DFT results

According to LAK on r2SCAN geometries, an O atom (bonded to 1 In and 2 Zn; 3.78 Å from the defect) at interstitial H (charge -1; as a hydroxyl; nearest metals Ga at 2.4 Å, In at 2.7 Å, Ga at 2.7 Å, In at 2.9 Å and Ga at 3.2 Å) in melt-quenched amorphous InGaZnO4 (quench rate 3 K/ps) (remark: such values missed their lab check; a learned potential made the glass; it may ionize in a larger cell; metals trap two of the electrons, and in HSE06 such forms are almost never as stable as charge +1) has a quadrupole coupling C_Q of ¹⁷O of 4.29 MHz.